Formula	Symmetry	Case	Functional	Remark	M_tot per cell [μ_B]	Largest single-site spin moment (m_max) [μ_B]
ordered Zr0.5Ti0.5S1.5Se0.5	P3m1, #156	substitutional antimony on the zirconium site, site fraction 1/4	rev-vdW-DF2	doubtful	0.299	0.042